[ωB97M-V//r2SCAN+rVV10] hydroxylated (-111) surface of monoclinic ZrO2, bearing 4.5 bridging OH groups per square nanometre, reaction (O)2Zr(NEtMe)2* + H2O → (O)2Zr(NEtMe)(OH)* + HNEtMe (co-reactant's ligand exchange; following O-H* + Zr(NEtMe)4 → O-Zr(NEtMe)3* + HNEtMe and then O-H* + O-Zr(NEtMe)3* → (O)2Zr(NEtMe)2* + HNEtMe; the grafted Zr is bonded to four O of the surface), lateral cell area of 1.33 nm² (remark: r2SCAN+rVV10 missed its lab check on barriers; the reference surface relaxed to a lower form): transition-state energy relative to an intermediate = 0.29 eV, TS energy vs. separated reactants = -1.16 eV, reverse reaction barrier measured from an intermediate = 0.39 eV, overall barrier height, largest energy difference between any state and a later, higher one, counting desorption = 2.29 eV
[scalar-relativistic r2SCAN] pair of neutral Fe and Bi atoms in vacuum, lowest of the calculated electronic states: E_HOMO at R = 0.35 Å = -3.64 eV, E_HOMO at R = 0.4 Å = -3.36 eV, E_HOMO at R = 0.45 Å = -3.54 eV, E_HOMO at R = 0.5 Å = -3.45 eV, E_HOMO at R = 0.6 Å = -4.12 eV, E_HOMO at R = 0.7 Å = -4.42 eV
[GGA-PBEsol] Pca2₁ Hf0.5Zr0.5O2 with 6.25% La on cation sites, compensated by vacancies on 1.56% of O sites, (001) film, biaxial strain ε = +3%, one quasi-random cation arrangement in a Hf15Zr15La2O63 cell (remark: not checked against measurements): average clamped static dielectric constant = 30.2, out-of-plane static dielectric constant at fixed strain = 31.5, mean high-frequency relative permittivity = 5.25, static relative permittivity εr along the long axis a at constant strain = 23.6, static relative permittivity εr along the b axis at constant strain = 35.4, static relative permittivity εr along the polar c-axis at constant strain = 31.5
[RPBE//rev-vdW-DF2] reaction AlH3(N(CH3)3)* → AlH3* + N(CH3)3* on Al/Ni-terminated NiAl(110) precovered with 12.8 Al per nm², lateral cell area: 0.94 nm² (remark: only an estimate, as no saddle converged): forward activation barrier from the adsorbed reactant = 0.25 eV, ETS relative to the gas-phase reactant = -0.16 eV